First-principles data

- one niobium atom on free-standing graphene with a double vacancy whose 4 edge atoms are replaced by oxygen: HSE06+rVV10 on r²SCAN+rVV10 geometries (remark: not checked against measurements; a trap on the path costs more to leave; leaving the opening costs more) barrier to cross the sheet from its landing position 0.33 eV
- rutile SnO2 (P42/mnm), Fe on Sn's site, charge +1, spin 3/2, about D2h symmetry, nucleus: Sn with 6 O at 2.05 to 2.12 Å, 3.69 Å from the atom with the most spin, mean of 4 alike: PBEsol on HSE06 geometries (remark: the ground state is unsure; the isotropic part lacks core polarization) ¹¹⁹Sn isotropic hyperfine parameter 4.22 MHz, anisotropic ¹¹⁹Sn hyperfine coupling constant b (A∥ = a + 2b) -0.47 MHz
- gas-phase reaction SiCl2(OiPr)2 → SiCl(OiPr)2 + Cl: a collision-limit estimate on r²SCAN-D4//PBE0-D3(BJ) (remark: not checked against measurements) maximum possible log10 k∞ at 200 °C, k∞ in s⁻¹ -34.2, maximum possible log10 k∞ at 300 °C, k∞ in s⁻¹ -25.1, maximum possible log10 k∞ at 400 °C, k∞ in s⁻¹ -18.7
- hexafluorobutadiene adsorbed on bare cubic TaN(100), distorted, non-dissociative adsorption, θ = 0.65 nm⁻²: r²SCAN+rVV10 (remark: the thin slab distorts; the surface is metastable, as it has a lower form; at best metastable, as a reacted form is lower in r2SCAN+rVV10) total Bader charge summed over the adsorbate atoms, net of nuclear charge -1.34 e, Δφ upon adsorption 0.71 eV
- sp²-bonded amorphous phase of BN, one NH3 molecule, at the migration bottleneck of one glass model, inside a ring with 9 B and 9 N members, centred 2.48 Å from the nearest atom before gas insertion, tightest contact 1.96 Å from guest H to host N: r²SCAN on r²SCAN+rVV10 geometries (remark: not checked against measurements; the glass is a bond-switching model; for the intact gas, which may also react with the glass; the barrier is only a lower bound for its path; one of the path's saddles is unconfirmed, so the barrier may be too low; a lower path may be missing) gas permeation barrier, taken as the maximum insertion energy along the easiest path through the glass with respect to the free gas 0.76 eV
- reaction IrCp(CO)2(g) + 29/2 H2O2(g) → Ir(s) + 7 CO2(g) + 17 H2O(g): optB88-vdW//rev-vdW-DF2 (remark: this method missed its lab check, putting depositions too far uphill) ΔE_elec of reaction -46.25 eV, reaction free energy at 200 °C with each gas at 1 bar -51.73 eV, reaction free energy at 300 °C with each gas at 1 bar -52.83 eV, reaction free energy at 400 °C with each gas at 1 bar -53.89 eV
- α-cristobalite SiO₂(101) with a surface NH₂ density of 4.9 nm⁻², band of the twist of NH2 bonded to Hf and Si (the higher in wavenumber of 2 such; one mode per cell) at the reacting site after the step N-H* + HfCl4 → N-HfCl3* + HCl, cell area 1.6 nm²: rev-vdW-DF2 (remark: not checked against measurements; one of several forms of this termination; the product may have lower forms) infrared intensity per cell for polarization perpendicular to the surface 8.0 km/mol
- gas-phase ion-pair dissociation e⁻ + GeO₂ → GeO⁺ + O⁻ + e⁻: ωB97M-V//ωB97X-D3(BJ) (remark: not checked against measurements; unsure, as CCSD(T) disagrees) thermochemical threshold at 0 K 12.02 eV
- gas-phase dissociative electron attachment e⁻ + NEtMe → C2H5⁻ + NMe, parent molecule: ethylmethylaminyl radical: r²SCAN-D4//ωB97X-D3(BJ) (remark: not checked against measurements) thermochemical threshold at 0 K 3.31 eV
- Ca3Ga5 (Cmcm), r2SCAN structure, axes a < b < c: r²SCAN + spin-orbit coupling Sharvin conductance per unit area through the (001) plane 0.180 ×10¹⁵ S/m², Sharvin conductance per unit area through the (100) plane 0.336 ×10¹⁵ S/m², Sharvin conductance per unit area through the (010) plane 0.152 ×10¹⁵ S/m², Sharvin conductance per unit area through the (110) plane 0.315 ×10¹⁵ S/m², Sharvin conductance per unit area through the (101) plane 0.327 ×10¹⁵ S/m², Sharvin conductance per unit area through the (011) plane 0.166 ×10¹⁵ S/m²
- gaseous GaEt, name: ethylgallium: binary-encounter-Bethe (BEB) theory on Hartree-Fock orbitals with an ωB97M-V threshold (remark: not checked against measurements) σ_ion (total, electron impact, 8 eV) 0.116 Å², σ_ion (total, electron impact, 10 eV) 0.723 Å², σ_ion (total, electron impact, 12 eV) 1.26 Å², σ_ion (total, electron impact, 15 eV) 2.32 Å², σ_ion (total, electron impact, 20 eV) 4.40 Å², σ_ion (total, electron impact, 30 eV) 7.08 Å²
- the gas-phase dissociative electron attachment e⁻ + WH2F2 → WH2F + F⁻: CCSD(T)//ωB97X-D3(BJ) (remark: not checked against measurements; a ground state's spin is unsure) thermochemical threshold at 0 K 2.43 eV
- Ni₂Si (nickel silicide) (Pnma, orthorhombic), Si antisite on the Ni site, 4c nickel site, first neighbor a silicon atom 2.32 Å away: PBEsol + dilute-defect thermodynamics (remark: not checked against measurements) low-temperature effective formation energy at exact stoichiometry 2.34 eV
- pristine (100) surface of TiN, reaction MoO2Br2 → MoO2Br* + Br*, 1.16 nm² supercell: r²SCAN+rVV10 Mo–Br separation at the saddle point for the bond that breaks 4.06 angstrom, lower limit on the imaginary-mode wavenumber at the TS 35 1/cm, ZPE contribution to the energy of the transition state measured from the separated reactants 0.02 eV
- gas-phase reaction Al(CH3)3 + SiH3OH → Al(OSiH3)(CH3)2 + CH4, second reactant: a molecular model of a lone silanol, in its smallest model; surface modeled: silica: transition-state theory with Eckart tunneling on PW6B95-D3(BJ)//ωB97X-D3(BJ) (remark: not checked against measurements; overstated, as the saddle lies below the reactants) decadic logarithm of the reaction rate constant in cm³ per molecule per second at 100 °C in the high-pressure limit -11.5, decadic logarithm of the reaction rate constant in cm³ per molecule per second at 200 °C in the high-pressure limit -12.1, decadic logarithm of the reaction rate constant in cm³ per molecule per second at 300 °C in the high-pressure limit -12.4, decadic logarithm of the reaction rate constant in cm³ per molecule per second at 400 °C in the high-pressure limit -12.7
- atomic Cl adsorbed on fluorinated β-Ga2O3(010), with 2.9 terminal F and 8.7 bridging F per nm², adsorbate loading of 0.73 per nm²: r²SCAN+rVV10 (remark: the surface is metastable, as it has a lower form) length of the shortest adsorbate-to-surface Cl-Ga bond 2.40 angstrom
- gaseous BMe2(AsH3)⁻, singlet, rearranged, anion of: (arsine)dimethylboron: ωB97X-D3(BJ) shortest B–C distance 1.633 angstrom, distance between the boron and arsenic atoms 2.123 angstrom
- CH₃OH(a) → CH₂OH(a) + H(a) step on the C49-TiSi₂(021) slab terminated by Si (bulk cell with a < c < b): harmonic transition-state theory on rev-vdW-DF2 (remark: this method missed its lab check on barriers) log10 of the forward rate coefficient in s⁻¹ at 200 °C -0.1, log10 of the forward rate coefficient in s⁻¹ at 300 °C 1.9, log10 of the forward rate coefficient in s⁻¹ at 400 °C 3.3, log10 of the backward rate constant in site⁻¹ s⁻¹ at 300 °C and unit coverages -2.8, log10 of the reactive sticking coefficient at 300 °C -10.0
- vacuum-separated Hf₀.₅Zr₀.₅O₂ (1̄11) slab containing 5 cation layers and constructed from the monoclinic structure (space group P21/c), Hf and Zr ordered on alternate planes, bare slab biaxially strained by +1.5%: one-shot HSE06 on r²SCAN+rVV10 orbitals and geometries (remark: not checked against measurements; the k-mesh can miss a band edge) χ (bulk CBM, two-surface average) 2.40 eV
- Ti adatom on free-standing monolayer 2H-WS₂: r²SCAN+rVV10 (remark: such values missed their lab check) trap level E_t − E_v (+/2+) -0.04 eV, trap depth E_c − E_t (+/2+) 2.02 eV, (+2/+1) charge transition level relative to the vacuum level -6.00 eV
- amorphous In-Ga mixed oxide with a molar In-to-Ga ratio of 3:1, In atom (neighbours O at 2.12, 2.16, 2.19, 2.24, 2.25 and 2.27 Å; nearest metal Ga at 3.29 Å; 4.89 Å from the defect) at an O vacancy (charge +1; the missing O was bonded to 2 In and 2 Ga; nearest metals Ga at 1.8 Å, Ga at 2.2 Å, In at 2.5 Å, In at 2.6 Å and In at 3.6 Å): LAK on r²SCAN geometries (remark: not checked against measurements; a learned potential made the glass; it may ionize in a larger cell; the isotropic part lacks core polarization; this form is never the stable one in HSE06) isotropic part of the ¹¹⁵In hyperfine tensor 107 MHz, smallest-magnitude eigenvalue of the In-115 hyperfine matrix 104 MHz, ¹¹⁵In hyperfine coupling tensor principal component (intermediate in magnitude) 104 MHz, largest-magnitude principal value of the ¹¹⁵In hyperfine tensor 112 MHz
- N dangling bond (backed by three Ga) with added F near the interface of Al2O3 on GaN(0001), Al₂O₃/GaN interface 2, nitrogen-polar (0001̄) orientation of the GaN, 1.3 Å into the GaN: HSE (remark: one site in one model; the site was built around H, so may be tight; a lower structure may be missing; the passivant doesn't stay bonded at the defect; the defect moves or rebonds away from this site; not checked against measurements) binding energy (positive if bound) relative to interstitial F 5.1 Å into the GaN (Fermi level at mid-gap of GaN) 2.03 eV, binding energy (positive if bound) relative to interstitial F 5.1 Å into the GaN (Fermi level at the CBM of GaN) 1.66 eV
- SiMe3(OEt) adsorbed on amorphous HfO2 with 6.7 OH per nm², non-dissociative adsorption, θ = 0.84 nm⁻²: rev-vdW-DF2//r²SCAN+rVV10 (remark: not checked against measurements; one small patch, and a learned potential made the glass) energy of adsorption, negative when adsorption is favorable -1.04 eV
- the gas-phase reaction CH3CH(CH3)NC(CH3)NC(CH3)CH3 → CH3CHNC(CH3)NC(CH3)CH3 + CH3: r²SCAN+rVV10//PBE0-D3(BJ) (remark: not checked against measurements) reaction enthalpy at 298 K 267.0 kJ/mol
- ZnEt2 adsorbed on bare hexagonal La2O3(0001), non-dissociative adsorption, θ = 0.83 nm⁻²: HSE06-D3//r²SCAN+rVV10 (remark: not checked against measurements) energy of adsorption, negative when adsorption is favorable -1.35 eV
- Cl substituting for Al at the Σ9 (221)[1-10] symmetric tilt grain boundary in CsCl-type RuAl, substituting for Al 2.6 Å from the boundary plane, one solute atom per 0.80 nm²: r²SCAN (remark: not checked against measurements) solute binding energy relative to a substitutional site in bulk RuAl, negative if bound -0.82 eV
- the gas-phase reaction Mo(O)Et4 → Mo(O)HEt3 + C2H4: ωB97M(2)//ωB97M-V (remark: not checked against measurements) single-step barrier height in enthalpy at 298 K 92.0 kJ/mol
- amorphous In-Zn mixed oxide with a molar In-to-Zn ratio of 2:1, In atom (bonded to 5 O; 2.02 Å from the defect) at an O vacancy (charge +2; the missing O was bonded to 4 In; nearest metals In at 2.0 Å, In at 2.1 Å, In at 2.3 Å, In at 2.6 Å and In at 3.4 Å): r²SCAN (remark: such values missed their lab check, which had only other elements; a learned potential made the glass) ¹¹⁵In quadrupolar coupling constant C_Q 245 MHz, η (EFG) 0.84
- CHCH2CHC adsorbed on Rh(211): r²SCAN+rVV10//rev-vdW-DF2 (remark: the same calculation in rev-vdW-DF2 missed its lab check; the slab's lower magnetic state isn't used) formation energy (reference species: CH₄(g), H₂(g)) 3.65 eV
- amorphous indium-silicon-zinc oxide with a cation ratio of In:Si:Zn = 3:1:2: r²SCAN (remark: a learned potential made the glass; not checked against measurements) fraction of 2-fold coordinated O atoms 3 %, fraction of 3-fold coordinated O atoms 50 %, fraction of 4-fold coordinated O atoms 47 %, fraction of 5-fold coordinated O atoms 1 %
- Mo (Im3̄m, cubic), self-supporting film (orientation (111), thickness 3 nm), 33-layer slab at 300 K, current in the [101̄] direction: RPBE on rescaled r²SCAN geometries (remark: not checked against measurements) G_ball/W (ΔE_F = -0.2 eV) 21.5 G₀/nm, G_ball/W (ΔE_F = -0.1 eV) 19.5 G₀/nm, G_ball/W (ΔE_F = +0.1 eV) 19.1 G₀/nm, G_ball/W (ΔE_F = +0.2 eV) 21.4 G₀/nm
- Ca/Ta co-substituted wurtzite AlN with cation-site fractions of 16.7% Ca and 8.33% Ta, 0 GPa, Al₃₆Ca₈Ta₄N₄₈ quasirandom supercell, single configuration: r²SCAN+rVV10 mean BEC of Al perpendicular to c 2.62 e, mean Z*_33 of Al (3 ∥ c) 2.73 e, mean BEC of Ca perpendicular to c 2.17 e, mean Z*_33 of Ca (3 ∥ c) 2.22 e, mean BEC of Ta perpendicular to c 3.67 e, mean Z*_33 of Ta (3 ∥ c) 4.13 e